Calculations on GeH2 (space group Cmcm, #63) with r²SCAN+rVV10 yield a volume per atom of 13 Å^3/atom.
Calculations on NaAg3Sc4S8 (space group P-3m1, #164) with r²SCAN+rVV10 yield a volume per atom of 19 Å^3/atom.
With DFT-r2SCAN, we obtain for Cu3VSe4 (space group P-43m, #215) a volume per atom of 22 Å^3/atom.
With DFT-r2SCAN, we obtain for Be3WN4 (space group P-43m, #215) a volume per atom of 9 Å^3/atom.
With r²SCAN+rVV10, we obtain for HfZrOCl2 (space group P3m1) a volume per atom of 18 Å^3/atom.
With DFT-r2SCAN, we obtain for LuAc2GaO6 (space group Fm-3m, #225) a volume per atom of 14 Å^3/atom.
Calculations on ordered Hg0.5Cd0.5S (space group C2/c, #15) with r²SCAN+rVV10 yield a volume per atom of 23 Å^3/atom.
Calculations on Ba2SbCl (space group R-3m, #166) with r²SCAN+rVV10 yield a volume per atom of 39 Å^3/atom.